With PET-OMat-S (machine-learned potential), we obtain for Co₄NiVS₈ (space group R3m, rhombohedral) a volume per atom of 14.8 Å^3/atom.
Calculations on Fe₂Ni₃Cu (space group P4/mmm, tetragonal) (biaxially strained by -1.5% in the (110) plane) with DFT-r2SCAN yield a D(E) averaged from about 0.2 eV below to about 0.2 eV above EF of 0.618 states/eV per atom, a near-EF spin polarization of -57.39 % and a maximum atom-resolved spin moment of 2.856 Bohr magnetons.
With rSCAN, we obtain for TaW₂B₄ (space group Immm, orthorhombic) a volume per atom of 9.8 Å^3/atom.
With mBEEF, we obtain for CsNa₂SbSe₄ (space group I-42m, tetragonal) (uniaxially strained by +1.6% along [100]) a volume per atom of 35.1 Å^3/atom.
With SG4, we obtain for Hf₂SnGeO₈ (space group Cmmm, orthorhombic) a hole conductivity effective mass (directional harmonic mean) of 1.740 m0, a Hill-averaged shear modulus GH of 105.6 GPa, a Young's modulus (Voigt–Reuss–Hill average) of 272.5 GPa, a Poisson's ratio (Hill) of 0.290 and a longitudinal sound speed in the polycrystalline material of 6.644 km s⁻¹.
Calculations on ZrMoWO8 (space group Cm) with DFT-HSE06 yield a calculated band gap of 4.26 eV.
Calculations on Y₃CuSe₆ (space group P-1, triclinic) (+3% strain along [001], no Poisson relaxation) with HISS (remark: doubtful) yield a calculated band gap of 0.37 eV.
With DFT-PBEsol, we obtain for In3Al2AsSb4 (space group Imm2) (on the lattice of In3Ga2AsSb4) a calculated direct gap Eg,dir of 0.169 eV.
Calculations on PbCd₃S₄ (space group Pm, monoclinic) with PET-OMat-S+D3(BJ) (machine-learned potential) (remark: without LO-TO splitting) yield a highest Γ-point phonon frequency of 300 1/cm.
Calculations on MgTaAg₆ (space group P4/mmm, tetragonal) with SevenNet-0 (machine-learned potential) yield a volume per atom of 18.0 Å^3/atom.
Calculations on SbSeCl (space group Pm, monoclinic) with AFQMC yield an atomisation energy per atom of 2.652 eV/atom.
Calculations on HfZrAg8 (space group C2/m) (+3.6% uniaxial strain along [100]) with DFT-HSE06 yield a D(E) averaged from about 0.2 eV below to about 0.2 eV above EF of 0.370 states/eV per atom and a σ (uniaxial, tension positive) of 2.114 GPa.